Simulation summary

TaRhNi4 (F-43m), neutral Rh-on-Ni antisite, 24-atom cell by DFT (r2SCAN) → average displacement of first-nearest-neighbor atoms away from the defect site 0.042 Å, maximum change in position of a host atom 0.047 Å
Hf3Fe2Ni (P4/mmm, No. 123), neutral missing Hf atom (VHf) (next to 8 Fe), 24-atom host supercell by DFT (r2SCAN) → average displacement of first-nearest-neighbor atoms away from the defect site 0.082 Å, maximum change in position of a host atom 0.208 Å
ThCdNAs (R-3m, No. 166), neutral Cd-on-Th antisite (CdTh), 32-atom host supercell by DFT (r2SCAN) → average displacement of first-nearest-neighbor atoms away from the defect site 0.198 Å, maximum change in position of a host atom 0.209 Å
HfPt6Ga (P4/mmm, No. 123), neutral missing Pt atom (VPt) (next to 4 Ga and 8 Pt), 32-atom host supercell by DFT (r2SCAN) → average displacement of first-nearest-neighbor atoms away from the defect site -0.056 Å, maximum change in position of a host atom 0.098 Å